Calculated properties

2D Al2O3 monolayer of the α-In2Se3 structure type, polar start, lower cation fourfold and upper cation sixfold coordinated, relaxed / r2SCAN meta-GGA (remark: not checked against measurements; another form is lower than the polar one) / lattice constant: 2.920 Å / thickness between its outer atomic planes: 4.23 Å / height of the middle anion above the metals' mean: 0.203 Å / out-of-plane 2D polarization (positive upward): -36.73 pC/m / electrostatic potential step (vacuum above minus below): -4.148 V
pristine Ir(111), Mg atom (in C5H5Mg; bonded to 5 C, and to 3 Ir of the surface) of reacted MgCp2 (split into C5H5Mg (on Ir) and C5H5 (on Ir)), adsorbate coverage of 0.98 per nm² / RPBE ΔSCF on r²SCAN+rVV10 geometries (remark: not checked against measurements; other products may be lower) / core-level Mg 2p3/2 binding-energy shift (relative to Mg bonded to 10 C in gaseous MgCp2, after adding the adsorbate-free surface's work function): -1.61 eV
reaction 5 MoCl5(g) + 3 SiCl4(g) + 37/2 H2(g) → Mo5Si3(s) + 37 HCl(g) / RPBE//rev-vdW-DF2 (remark: this method missed its lab check, putting depositions too far uphill) / electronic reaction energy: 7.61 eV / reaction free energy with each gas at 1 bar (200 °C): 0.22 eV / reaction free energy with each gas at 1 bar (300 °C): -1.34 eV / reaction free energy with each gas at 1 bar (400 °C): -2.86 eV
Cl2 on hydroxylated w-ZnO(0001) with 5.6 bridge-bonded OH per nm², coverage 0.92 per nm², reacted: split into Cl (on Zn) and Cl (on O and Zn), 1 Cl-Cl bond opened / RPBE-D3//r²SCAN+rVV10 (remark: not checked against measurements; the slab has an unscreened polarization field; other products may be lower) / reactive adsorption energy from the gas (negative if exothermic): -2.04 eV
GaN (P6_3mc, No. 186), ordered Sc-for-Ga substitution (1 per 8 Ga sites), wurtzite phase, neutral Ga7ScN8 cell with P3m1 symmetry, under uniaxial tensile stress in the [0001] direction / DFT (PBEsol) / true tensile stress (at 13.8% tensile strain): 29.6 GPa / true tensile stress (at 15% tensile strain): 29.1 GPa / true tensile stress (at 15.6% tensile strain): 28.3 GPa / true tensile stress (at 16.2% tensile strain): 22.5 GPa / true tensile stress (at 17.5% tensile strain): 22.7 GPa
single Pt adatom at a triangular-microfacet step edge (B step) on the (111) face of Rh / transition-state theory on RPBE with PBEsol's prefactor (remark: the same calculation in r2SCAN+rVV10 missed its lab check on barriers; the prefactor is assumed, and may be tenfold off) / rate per path of descending the step by exchange (25 °C): 15000 s⁻¹ / rate per path of descending the step by exchange (100 °C): 590000 s⁻¹ / rate per path of descending the step by exchange (250 °C): 4.1e+07 s⁻¹ / rate per path of descending the step by exchange (400 °C): 4.2e+08 s⁻¹
heavily doped AlSb (F-43m) with 1.56% substitution of Al by Cd ([Cd] = 2.7×10²⁰ cm⁻³), ordered neutral dopants, r2SCAN+rVV10 lattice parameters of the pristine host, spin-orbit coupling neglected / r2SCAN meta-GGA (remark: the same calculation in HSE06 missed its lab check) / optical effective mass (undoped host with as many holes in rigid bands): 0.400 m_e / unscreened plasma energy (undoped host with as many holes in rigid bands): 0.960 eV
amorphous Ga-Zn oxide (Ga:Zn = 1:1), O atom (bonded to 4 Zn; 2.69 Å from the defect) at interstitial H (charge -1; as H on metal; nearest metals Zn at 1.7 Å, Ga at 1.8 Å, Zn at 2.6 Å, Ga at 2.7 Å and Zn at 2.7 Å) / HSE06 on r²SCAN geometries (remark: such values missed their lab check; a learned potential made the glass; usually not the lowest form at this charge) / quadrupole coupling C_Q of ¹⁷O: -3.29 MHz
Bi on B's site beside a vacancy of N in free-standing monolayer h-BN / rev-vdW-DF2 (remark: depends on the cell's size; a lower bound, as the guest's own compounds aren't counted; not checked against measurements) / formation energy when neutral (B-rich, with Bi from solid Bi): 6.77 eV / formation energy when neutral (N-rich, with Bi from solid Bi): 6.77 eV
reaction of GaF2I with HI to form GaFI2 and HF in the gas phase / CCSD(T)//ωB97X-D3(BJ) (remark: the same calculation in ωB97M-V missed its lab check on activation energies; its basis overbinds saddles with such heavy atoms, so the barrier is probably too low) / activation enthalpy at 298 K (from separated reactants, singlet path): -16.4 kJ/mol
H2O2* → 2 OH* on O-precovered Mo(110) (10.7 O/nm²), supercell area of 1.12 nm² / harmonic transition-state theory on r²SCAN+rVV10//rev-vdW-DF2 (remark: the same calculation in rev-vdW-DF2 missed its lab check on clean surfaces' barriers; an adsorbed state may be short-lived; the layer has a lower arrangement that the search missed; no saddle, as the path falls straight to the products) / log10 of the forward rate constant in s⁻¹ (200 °C): 13.0 / log10 of the forward rate constant in s⁻¹ (300 °C): 13.1 / log10 of the forward rate constant in s⁻¹ (400 °C): 13.1
gas-phase protonolysis NiCl2 + (CH3)2NNH2 → Ni(CH3N(CH3)NH)Cl + HCl / ωB97X-D3(BJ) (remark: a ground state's spin is unsure) / reaction entropy at 298 K and 1 bar: -2.3 J/(mol K) / zero-point contribution to the reaction enthalpy: -14.9 kJ/mol
BP (F-43m) with Si on 6.25% of the B sites (2.7×10²¹ cm⁻³), periodic array of neutral dopants, at the undoped r2SCAN lattice, no spin-orbit coupling / HSE06 on r²SCAN geometries (remark: not checked against measurements) / number of free electrons per dopant: 1 / calculated band gap of the undoped host: 1.962 eV
AlI* dissociation to Al* and I* on Al-terminated NiAl(100) / rev-vdW-DF2 (remark: this method missed its lab check) / activation barrier from the adsorbed reactant: 0.22 eV / energy of the transition state relative to the gas-phase reactant: -2.53 eV
IrSi (Pnma, No. 62), vacancy-mediated palladium diffusion, Si-substitutional, in a pair with V_Si, axes chosen so that c > a > b / optB86b-vdW on r²SCAN geometries (remark: the same calculation in r2SCAN missed its lab check; an upper bound) / activation energy of diffusion at a fixed vacancy concentration: 0.34 eV
(101)-oriented alpha-cristobalite SiO2 with 4.9 Q3 Si-OH surface sites per nm², band of the O-H stretch of OH bonded to Si (one mode per cell) at the reacting site before the step O-SiMe3* + WF6 → O-WF5* + SiMe3F (earlier: SiMe3(NMe2) binds at O-H and loses NMe2 as HNMe2), 1.6 nm² surface cell / rev-vdW-DF2 (remark: not checked against measurements) / infrared intensity (per cell, field normal to the surface): 28 km/mol
reaction of TaH2I3 with H2 to form TaH3I2 and HI in the gas phase / ωB97X-D3(BJ) / Ta-I distance (reacting bond in the first reactant): 2.60 Å / Ta-I Mayer bond order (reacting bond in the first reactant): 1.28 / Hirshfeld charge on the Ta in the first reactant: 0.38 e / H-H distance (reacting bond in the second reactant): 0.76 Å / H-H Mayer bond order (reacting bond in the second reactant): 1.00
hexafluorobutadiene adsorbed on Si(111), with one Cl on each top Si atom, undissociated, 0.87 molecules/nm² / r²SCAN+rVV10 / deformation energy of the surface: 0.00 eV / deformation energy of the adsorbate: 0.01 eV / interaction energy of the deformed adsorbate and surface: -0.35 eV / nonlocal dispersion term of the adsorption energy: -0.25 eV
AlN, nearest-neighbor Sc_Al–N_i pair, charge +1, spin 1, about Cs symmetry, nucleus: N with 4 Al at 1.84 to 1.91 Å, 2.72 Å from the atom with the most spin, mean of 2 alike / r²SCAN on HSE06 geometries / quadrupole coupling eQVzz/h of ¹⁴N: -0.55 MHz / net spin on the atom (in its Voronoi cell): 0.032 electrons
amorphous-phase Ga2O3, O atom (neighbours Ga at 1.81 Å (which has 4 O), Ga at 1.82 Å (4 O), Ga at 1.92 Å (3 O); 3.01 Å from the defect) at an O vacancy (charge 0; the missing O was bonded to 3 Ga; nearest metals Ga at 1.6 Å, Ga at 1.6 Å, Ga at 2.7 Å, Ga at 3.1 Å and Ga at 3.6 Å), 1 eV line broadening, absolute energy scale set by the measured peak of ZnO / LAK with a full core hole on r²SCAN geometries (remark: such values missed their lab check; a learned potential made the glass) / onset of the O K-edge absorption (where the cross-section reaches 0.25 Mb): 532.91 eV / centroid of the O K-edge absorption (over 528 to 548 eV): 539.01 eV / peak energy of the O K-edge absorption (1st of 2 peaks): 536.0 eV / peak energy of the O K-edge absorption (2nd of 2 peaks): 546.2 eV
aqueous cleavage of the Si-B bond of Si(OH)3-BH3⁻ (a cluster model of boron-doped silicon) by F⁻, 3 extra explicit H2O, [etchant] = 1 M, dissociative mechanism / ωB97M-V/SMD//B3LYP-D4 (remark: this method missed its lab check; continuum solvation is poor at so high a charge) / Gibbs energy of the reactant complex relative to the separated reactants (25 °C): 33.4 kJ/mol / Gibbs energy of the first transition state relative to the separated reactants (H transfer, 25 °C): 153.5 kJ/mol / Gibbs energy of the first intermediate relative to the separated reactants (with the bond whole, 25 °C): 55.2 kJ/mol / Gibbs energy of the second transition state relative to the separated reactants (3 H transfers, 25 °C): 90.1 kJ/mol / Gibbs energy of the second intermediate relative to the separated reactants (with the bond broken and nothing in its place, 25 °C): 56.6 kJ/mol / Gibbs energy of the third transition state relative to the separated reactants (Si-F forms, 25 °C): 81.1 kJ/mol
hydrogen-passivated (2×1) reconstruction of the germanium (001) surface, outside the reaction site, reaction GeH2* → Ge* + H2(g) (elimination from an adsorbed fragment; the group's H leaves with one of its own H atoms) bridging the two atoms of one dimer (Ge and Ge), 2.56 nm² supercell / RPBE//r²SCAN+rVV10 (remark: not checked against measurements; the surface rearranged as it relaxed) / reaction energy (to the separated products): 0.28 eV / reaction energy (to the adsorbed products, before desorption): 0.30 eV / desorption energy of the gaseous product: -0.01 eV
2H-MoSe2, point defect Ni_Mo, under the most favourable growth conditions for the dopant, Δμ_Ni = -0.5 eV and Δμ_Mo = -1.7 eV relative to the elemental phases / r²SCAN+rVV10 with HSE06 band edges (remark: not checked against measurements) / formation energy with Fermi level at valence band top (charge +1): 2.49 eV / formation energy with Fermi level at valence band top (charge 0): 2.67 eV / formation energy with Fermi level at valence band top (charge -1): 3.29 eV / formation energy with Fermi level at valence band top (charge -2): 4.46 eV / formation energy with Fermi level in mid gap: 2.60 eV
rutile TiO2 (P42/mnm), F on O's site next to a vacancy of O, charge +3, atom: Ti with 4 O at 1.76 to 1.91 Å and 1 F at 2.07 Å, 2.1 Å from the defect / HSE06 ΔSCF on r²SCAN geometries (remark: such values missed their lab check, which had only other elements) / core-level Ti 2p binding-energy shift (relative to the perfect crystal): -0.22 eV